First-principles data

With r2SCAN+rVV10, we obtain for HfSc2Cs3Te6 (space group C2/m, monoclinic) a N(E_F) including spin-orbit coupling of 0.42 per eV per atom.
Calculations on calcium carbide (space group C2/m, monoclinic) with r2SCAN with spin–orbit coupling yield a hole-band spin splitting of 0.00 meV, a linear-in-k valence-band spin-splitting parameter of 0.00 eV Å, a conduction band spin-splitting energy of 0.00 meV and a spin-splitting strength α in the conduction band of 0.00 eV Å.
With r2SCAN+rVV10, we obtain for C7H6OS (space group P-1, triclinic) an E_hull of 191 meV/atom, an E_coh of 5.04 eV per atom and a density of 1.56 g/cm³.
With r2SCAN+U, we obtain for CsIn2PuI6 (space group P1) an electric field gradient V_zz at Cs of 2.44 ×10²¹ V/m², an EFG asymmetry (Cs) of 0.84, a magnitude of e²qQ/h at the Cs site of 0.202 MHz and a highest ν_NQR(Cs) of 0.040 MHz.
Calculations on SnIn2Ag5 (space group I4/mmm, tetragonal) with DFT-r2SCAN (remark: elastically unstable) yield a second-order elastic constant C11 of 68.5 GPa, a second-order elastic constant C12 of 79.2 GPa, a second-order elastic constant C13 of 72.9 GPa, a second-order elastic constant C33 of 109 GPa, a second-order elastic constant C44 of 33.1 GPa and a second-order elastic constant C66 of 9.3 GPa.
With r2SCAN shifted to the HSE06 gap, we obtain for Zn2P3Cl (space group C2/c, monoclinic) a calculated onset energy in excess of the band gap E_g of 0.55 eV, a photon energy at which the direct absorption coefficient reaches 10 μm⁻¹ of 3.45 eV, a direct-transition absorption coefficient α(589 nm) of 0.00 per μm and an ideal PCE at 0.5 μm absorber thickness (direct transitions only) of 4.4 %.
With DFT-r2SCAN, we obtain for K3HoV2O8 (space group P-3m1) a m_n* parallel to the (001) plane of 1.4 m_e and a c-axis electron effective mass of 3.6 m_e.
Calculations on Rb3TlTh2Se6 (space group C2/m) with r2SCAN+rVV10 yield a number of electrons in occupied 5f states per Th atom of 0.6, an occupied Th 5f band center relative to the valence band maximum of -1.56 eV, a number of electrons in occupied 4p states per Se atom of 4.7 and an occupied Se 4p band center relative to the valence band maximum of -1.99 eV.
Calculations on PtY6I10 (space group P-1, triclinic) with r2SCAN+rVV10 yield a bulk modulus B_0 of 22 GPa.
Calculations on GaIn2Mg8 (space group C2/m, monoclinic) with DFT-r2SCAN yield a ΔE_f of -0.08 eV per atom.
Calculations on Li2PbMnBr6 (space group R3) with r2SCAN+U+rVV10 shifted to the HSE06 gap yield an ordinary refractive index at 589 nm of 2.11 and a n (E ∥ c, λ = 589 nm) of 2.09.
Calculations on Ga2Ba4NaB8O18Br3 (space group P42nm, tetragonal) with DFT-r2SCAN yield a density of 4.25 g/cm³.
Calculations on Mn5CoS8 (space group F-43m, cubic) with DFT-r2SCAN yield a mean Co Bader volume of 13.1 Å³, a mean Mn Bader volume of 10.6 Å³ and a mean S Bader volume of 23.3 Å³.
With DFT-HSE06, we obtain for TaNbP3O12 (space group R3c, rhombohedral) a calculated min. direct gap of 1.61 eV.
Calculations on InNiGd (space group P-62m, hexagonal) with DFT-r2SCAN (remark: metallic, and in good metals electrons carry most of the heat) yield a carrier thermal conductivity LσT at 300 K calculated with PBEsol of 15 W/(m K), a B/G ratio of 2.39, a P-wave velocity V_P of 3.95 km s⁻¹, a shear-wave speed c_s of 2.05 km s⁻¹, an average sound velocity of 2.29 km s⁻¹, a θ_D of 250 K and a minimum lattice thermal conductivity κ_min of 0.60 W/(m K).
Calculations on AlIn3Pd4 (space group P4/mmm, tetragonal) with DFT-r2SCAN yield an avg. Bader charge (Pd) of -0.90 e, an avg. Bader charge (In) of 0.59 e and an avg. Bader charge (Al) of 1.82 e.